Computed values

Within r²SCAN, the (110) surface plane of cubic Sc$_{3}$ZnC (scandium zinc carbide) (Pm$\bar{3}$m) is found to have a surface energy of 1.46 J/m^2. Within r²SCAN, the (010) surface plane of orthorhombic MoAlSi (molybdenum aluminum silicide) (Fdd2) is found to have a surface energy of 2.17 J/m^2. Within r2SCAN+rVV10, the (021) surface of GdSc22CrTe12S24 (Pmm2) is found to have a surface energy of 0.53 J/m^2. The (010) surface of Li3Ta8Ir8Al3Sn5 (Cm) was studied in r²SCAN, where its surface energy equals 2.32 J/m^2. Within r2SCAN+rVV10, the monoclinic MnIn$_{23}$As$_{8}$Se$_{23}$Br (10$\bar{1}$) surface (Cm) is found to have a surface energy of 0.55 J/m^2. The (111) surface plane of cubic Ca$_{6}$HfO$_{8}$ (calcium hafnium oxide) (Fm$\bar{3}$m) was studied in r²SCAN, where its surface energy equals 1.60 J/m^2. Within r²SCAN, the hexagonal Ni$_{4}$As$_{3}$P$_{2}$ (20$\bar{2}$1) surface (P$\bar{6}$m2) (nonmagnetic calculation) is found to have a surface energy of 0.92 J/m^2. Within r2SCAN+rVV10, the (100) surface plane of monoclinic BiInS$_{3}$ (bismuth indium sulfide) (P2$_{1}$/m) is found to have a surface energy of 0.35 J/m^2. the orthorhombic intermetallic Pd$_{3}$Cu$_{21}$Ag$_{2}$Au$_{10}$ (100) surface (Pmmm) was studied in r²SCAN, where its surface energy equals 1.33 J/m^2. the tetragonal intermetallic NbMo$_{7}$ (103) surface (P4/mmm) was studied in r²SCAN, where its surface energy equals 3.31 J/m^2. the orthorhombic Zn$_{3}$Se$_{2}$S (100) surface (Cmc2$_{1}$) was studied in r2SCAN+rVV10, where its surface energy equals 0.52 J/m^2. Within r²SCAN, the ThCr2Si2-type LuIr$_{2}$Si$_{2}$ (103) surface is found to have a surface energy of 1.91 J/m^2. Within r²SCAN, the (01$\bar{1}$8) surface plane of rhombohedral Sc$_{4}$N$_{3}$ (scandium nitride) (R$\bar{3}$m) is found to have a surface energy of 1.36 J/m^2. Within r²SCAN, the (010) surface plane of orthorhombic Sr$_{4}$Ti$_{4}$O$_{11}$ (strontium titanium oxide) (Amm2) is found to have a surface energy of 1.18 J/m^2. The (110) surface of CaRu2B2 (Fddd) was studied in r²SCAN, where its surface energy equals 1.77 J/m^2. Within r²SCAN, the orthorhombic ordered AlAs$_{0.2}$P$_{0.8}$ (310) surface (Cmc2$_{1}$) is found to have a surface energy of 0.91 J/m^2.